Simulation summary

Compound	Symmetry	Theory	Phonon cutoff energy [meV]
Nb4CoP	No. 124	r2SCAN	43
TbRu3B2	No. 191	r2SCAN	87
B1 zirconium(III) nitride	-	r2SCAN	63
Pd5InAs	No. 123	r2SCAN	32